- cubic SrTiO3 [#221], Pb substituting for Sr, 1/8 substitution: SCAN (remark: doubtful: it includes the strain energy of another functional's geometry) ΔE_sub 4.94 eV
- Ti3CN2 (1 0 0) [#12], 13.5 Å thick film: PET-MAD-S 1.6 (machine-learned potential) surface energy γ 3.63 J/m²
- CuNbO3 (1 0 0) [#12], 5.1 Å thick film: HSE06 ionization energy 6.92 eV
- CsRbAgSbCl6 [F-43m]: PET-OMAD-S+D3(BJ) (machine-learned potential) Voigt–Reuss–Hill shear modulus 11.49 GPa, isotropic Young's modulus in the Voigt–Reuss–Hill (VRH) scheme 30.87 GPa, max. Γ phonon freq. (computed cell) 286.2 1/cm, Poisson's ratio ν_H in the Hill approximation 0.344, aggregate compressional wave velocity V_P 3.522 km s⁻¹, polycrystalline transverse sound velocity 1.719 km s⁻¹
- TaMoS4 [#187], neutral S antisite on the Mo site, periodic cell with 24 atoms: optB86b-vdW density of states within about 0.4 eV of the Fermi energy 0.457 states/eV per atom
- Cd2Hg2S3Se [#25]: PBEsol+D3(BJ) (remark: doubtful: it includes the strain energy of another functional's geometry) E_f -0.39 eV/atom
- NbW3Ti2C6 (0 1 0) [#12], 4.6 Å thick film: PET-OMAD-S (machine-learned potential) surface energy γ 3.16 J/m²
- Ca3Hg3As2P [#174]: PET-MAD-S 1.6 (machine-learned potential) E_f -0.68 eV/atom
- C54 TiSi2 (1 0 0) [#70], 3.6 Å thick film: PBEsol work function Φ 3.95 eV; vs observed: TiSi2 (Fddd): work function = 4 eV
- ordered Ga0.25Al0.75N [#215], Se substituting for N, 1/16 substitution: r2SCAN (remark: doubtful) cell spin magnetic moment 0.156 μB, maximum spin magnetic moment on a single atom 0.013 μB
- α-GeTe: HSE06@PBE theoretical largest gap near E_F 0.685 eV, theoretical HOMO-LUMO gap 0.685 eV; vs observed: optical gap = 0.8 eV (crystalline, approximate absorption edge, probably Burstein-shifted above the true gap)
- Ti2VCN2 [#71]: PET-OMat-S (machine-learned potential) cell volume per atom 9.5 Å^3/atom
- ordered Ga0.5Al0.5P (11-20) [#160], 11.7 Å thick film: PET-OMAD-S (machine-learned potential) surface energy γ 0.95 J/m²
- PtNiAl2 (1 1 0) [#47], 4.2 Å thick film: PBE work function Φ 4.90 eV
- ordered W0.25Mo0.75Te2 [#25], neutral interstitial H atom, vs. pure elements, 24 atoms/cell: PET-OMat-S (machine-learned potential) (remark: doubtful: it includes the strain energy of another functional's geometry) defect formation energy 0.33 eV
- Ge3Si3P4As2, S substituting for As (next to 2 Ge and 1 Si) in a sheet, 25% S: PBEsol (remark: doubtful) work function Φ 3.92 eV
- RbNaF2 [P4/mmm], (110) surface, 5.3 Å film: r2SCAN electron affinity 0.52 eV
- 1T-HfS2, free-standing 2D crystal, thickness of 3 layers: LDA ionization energy 6.59 eV
- clausthalite (PbSe), neutral interstitial H atom, vs. pure elements, 32 atoms/cell: PBEsol (remark: doubtful) defect formation energy 1.29 eV
- Li2Mg3As2S [P4/mmm]: PBE density of states within about 0.4 eV of the Fermi energy 0.181 states/eV per atom
- Ag2Cu3Cl4Br [R3m]: PBE cell volume per atom 23.1 Å^3/atom
- Co3Al4 (1 1 0) [#12], 10.9 Å thick film: WC work function Φ 4.36 eV
- CuNi3 [#221]: PBEsol density of states within about 0.4 eV of the Fermi energy 1.316 states/eV per atom, near-E_F spin polarization -45.67 %, Voigt–Reuss–Hill shear modulus 91.56 GPa, isotropic Young's modulus in the Voigt–Reuss–Hill (VRH) scheme 240.5 GPa, maximum spin magnetic moment on a single atom 0.467 μB, mixing energy relative to Cu and Ni in the Fm-3m structure 36.31 meV/atom
- ordered Sn0.1Ge0.9 [#8], neutral Ge vacancy defect (site 2 of 9), periodic cell with 30 atoms: GFN1-xTB (tight binding) density of states within about 0.4 eV of the Fermi energy 0.331 states/eV per atom
- Ga3As2Sb [#119]: PBEsol unit-cell parameter a 4.115 Å, lattice constant c 17.41 Å, mass density 5.414 g/cm³, mean nearest-neighbour (NN) spacing 2.499 Å, smallest interatomic separation 2.478 Å
- InGaSeTe [#8], free-standing 2D crystal, thickness of 3 layers: PBE+D3(BJ) conduction-band effective mass 0.15 mₑ
- La4Pb3 [#220], Ga substituting for Pb, 1/12 substitution: rev-vdW-DF2 ΔE_sub 0.56 eV
- wurtzite AlN (10-10) [#186], 13.5 Å thick film: PBE+D3(BJ) electron affinity 2.84 eV; vs observed: AlN (wurtzite, P63mc): electron affinity = 1.9 eV (298 K)
- 2H-MoS2 [#194], neutral interstitial Li atom, 24-atom simulation cell, S-rich chemical potentials: rev-vdW-DF2 defect formation energy -0.62 eV
- Pt3NiAl4 [#146], Co substituting for Ni, 1/4 substitution: PBEsol (remark: doubtful) density of states within about 0.4 eV of the Fermi energy 0.273 states/eV per atom
- HfZrTiN3 [#44], neutral Zr antisite on the Hf site, periodic cell with 30 atoms: PBE density of states within about 0.4 eV of the Fermi energy 0.384 states/eV per atom
- TiTa3NbC5 [#160]: r2SCAN (remark: doubtful: it includes the strain energy of another functional's geometry) E_f -0.80 eV/atom